Simulation summary

β-Li3Sb was studied in HSE06@PBE, where its computed band gap equals 1.20 eV. Experiment gives it a band gap of 1.25 eV (β).